Formula & System & Theory & Remark & Result \\
\hline
hydroxylated α-quartz SiO2(0001) (9.7 geminal silanols/nm²) & etch step (*O)2SiCl2 + HF(g) → (*O)SiCl2F + *OH (HF breaking the Si-O back bond), simulation cell of 1.44 nm² & HSE06-D3(BJ)//r2SCAN+rVV10 & r2SCAN+rVV10 missed its lab check on barriers & barrier height ΔE‡ above the adsorbed pre-reaction complex 1.65 eV; energy of the transition state with respect to the infinitely separated reactants 1.21 eV; back-reaction barrier 1.05 eV \\
clean Si(001)-(2×1) apart from the reaction site & reaction SiH2* → SiH* + H* (decomposition of an adsorbed fragment; the group's H moves to a surface Si atom that is two bonds from its site) bridging the two atoms of one dimer (Ge and Ge), A = 2.36 nm² per surface cell & r2SCAN+rVV10 & this method missed its lab check on barriers; the path was followed in a higher electronic state & ΔE‡ 1.04 eV; reverse barrier height Eb,rev 1.05 eV \\
Si(100)-(2×1) with a monolayer of hydrogen (one H on every dimerized Si) & reaction Si-H* + SiHCl3 → Si-Cl* + SiH2Cl2 (ligand's swap with surface hydrogen), in-plane supercell area of 1.18 nm² & HSE06-D3(BJ)//r2SCAN+rVV10 & not checked against measurements & intrinsic activation energy (adsorbed state to transition state) 1.59 eV; barrier height measured from the separated reactants 1.12 eV; backward activation energy from the adsorbed product complex 1.51 eV; overall kinetic barrier (largest E_later − E_earlier over all pairs of states, counting desorption) 1.59 eV \\
a-HfO2 with a surface OH coverage of 6.7 per nm² & reaction C4H12NSi* + H2 → C4H13NSi + H* at a full inhibitor layer of bis(dimethylamino)dimethylsilane (bound by SiMe2(NMe2)2 + H* → SiC4H12N* + C2H7N; 1.7 per nm²), A = 1.19 nm² per cell & rev-vdW-DF2//r2SCAN+rVV10 & r2SCAN+rVV10 missed its lab check on layers' densities and losses; from a constrained structure, not a true saddle; one patch of a glass that a learned potential made & barrier height measured from the adsorbed state 2.63 eV; energy of the transition state with respect to the separated reactants 2.56 eV \\
β-Si3N4(0001) with 6.0 OH/nm² and 6.0 NH/nm² & reaction O-H* + Ru(acac)3 → O-Ru(acac)2* + Hacac (Ru(acac)3 = tris(acetylacetonato)ruthenium), A = 1.50 nm² per cell & rev-vdW-DF2//r2SCAN+rVV10 & r2SCAN+rVV10 missed its lab check on barriers; a lower, reacted state exists; the saddle covers only part of the step; the slab has a lower form & barrier height measured from the adsorbed state 1.10 eV \\
hydroxylated α-Al2O3(0001) with 15.3 bridging OH/nm² & reaction O-H* + O-Si(OEt)3* → (O)2Si(OEt)2* + EtOH (later ligand exchange; following O-H* + Si(OEt)4 → O-Si(OEt)3* + EtOH; the grafted Si is bonded to one O of the surface), A = 1.37 nm² per surface cell & RPBE//r2SCAN+rVV10 & r2SCAN+rVV10 missed its lab check on barriers & ΔE‡ 1.44 eV; backward barrier from the adsorbed products 1.20 eV \\